DFT results

formula  symmetry  system  method  result
ordered LaP0.5Sb0.5  P4/mmm  -  LDA+U  electronic density of states near the Fermi level (within about 0.2 eV) 0.123 states/eV per atom
CuNiGe4  R-3m  -  optPBE-vdW  electronic density of states near the Fermi level (within about 0.2 eV) 0.399 states/eV per atom
1T-TiS2  P-3m1  +2% uniaxial strain along [11-20], other dimensions held  vdW-DF3-opt1  electronic density of states near the Fermi level (within about 0.2 eV) 0.177 states/eV per atom; ⟨v_F⟩ 2.817 10⁵ m/s; elastic strain energy 3.126 meV atom⁻¹; σ (uniaxial, tension positive) 2.726 GPa
Nb2ZnC  P6_3/mmc  +1% biaxial strain in the (10-10) plane  PBEsol  electronic density of states near the Fermi level (within about 0.2 eV) 0.379 states/eV per atom; elastic strain energy 2.823 meV atom⁻¹; direction-averaged in-plane stress σ_ip (positive for tension) 3.068 GPa
InBSb2  P-4m2  -1% uniaxial strain along [100]  r2SCAN+D4  electronic density of states near the Fermi level (within about 0.2 eV) 0.079 states/eV per atom; elastic strain energy 0.733 meV atom⁻¹; σ (uniaxial, tension positive) -0.857 GPa
InTlSe2  R3m  -  PBEsol  electronic density of states near the Fermi level (within about 0.2 eV) 0.209 states/eV per atom; ⟨v_F⟩ 5.987 10⁵ m/s; C11 79.16 GPa; C12 34.21 GPa; C13 28.72 GPa; C33 73.84 GPa
rock salt InSe  -  +2% uniaxial strain along [001]  HSE06  electronic density of states near the Fermi level (within about 0.2 eV) 0.404 states/eV per atom; ⟨v_F⟩ 9.754 10⁵ m/s; elastic strain energy 1.196 meV atom⁻¹; σ (uniaxial, tension positive) 0.569 GPa
FeCoAl2  Fm-3m  at 10 GPa  LDA  electronic density of states near the Fermi level (within about 0.2 eV) 0.846 states/eV per atom; ⟨v_F⟩ 3.071 10⁵ m/s